Computed values

low-density amorphous InGaZnO4 (5.24 g/cm³), H atom (of a hydroxyl; nearest O at 0.978 and 1.82 Å; its O has Zn at 1.97 Å (which has 5 O), In at 2.14 Å (6 O)) at interstitial H (charge -1; as a hydroxyl; nearest metals Zn at 2.5 Å, In at 2.7 Å, In at 2.9 Å, Zn at 3.0 Å and In at 3.4 Å) by LAK on r2SCAN geometries (remark: such values missed their lab check, which had only other elements; a learned potential made the glass; the structure isn't a minimum in HSE06; it may ionize in a larger cell; metals trap two of the electrons, and in HSE06 such forms are almost never as stable as charge +1) -> quadrupolar coupling C_Q(²H) 0.252 MHz, electric-field-gradient (EFG) asymmetry η 0.09
amorphous oxide with a metal composition of In:Ga:Zn = 2:3:1, H atom (of a hydroxyl; nearest O at 0.983 and 1.90 Å; its O has Ga at 1.91 Å (which has 4 O), Ga at 1.98 Å (5 O), In at 2.50 Å (6 O)) at interstitial H (charge +1; as a hydroxyl; nearest metals Ga at 2.4 Å, Ga at 2.5 Å, Ga at 2.8 Å, Ga at 2.8 Å and In at 3.2 Å) by HSE06 on r2SCAN geometries (remark: such values missed their lab check, which had only other elements; a learned potential made the glass) -> quadrupolar coupling C_Q(²H) 0.238 MHz, electric-field-gradient (EFG) asymmetry η 0.09
amorphous In2O3, H atom (of a hydroxyl; nearest O at 0.993 and 1.74 Å; its O has In at 2.27 Å (which has 4 O), In at 2.32 Å (5 O), In at 2.34 Å (5 O)) at interstitial H (charge -1; as a hydroxyl; nearest metals In at 2.6 Å, In at 2.7 Å, In at 2.8 Å, In at 2.8 Å and In at 3.1 Å) by r²SCAN (remark: such values missed their lab check, which had only other elements; a learned potential made the glass; it may ionize in a larger cell; metals trap two of the electrons, and in HSE06 such forms are almost never as stable as charge +1; includes a lasting rearrangement of the glass) -> quadrupolar coupling C_Q(²H) 0.212 MHz, electric-field-gradient (EFG) asymmetry η 0.04
amorphous oxide with a metal composition of In:Ga:Zn = 4:2:3, H atom (neighbours Zn at 1.76 Å (which has 4 O), In at 1.87 Å (5 O); nearest O at 2.61 and 2.64 Å) at interstitial H (charge -1; as H on metal; nearest metals Zn at 1.8 Å, In at 1.9 Å, Zn at 3.0 Å, Zn at 3.1 Å and In at 3.2 Å) by r²SCAN (remark: such values missed their lab check, which had only other elements; a learned potential made the glass; usually not the lowest form at this charge) -> quadrupolar coupling C_Q(²H) 0.064 MHz, electric-field-gradient (EFG) asymmetry η 0.09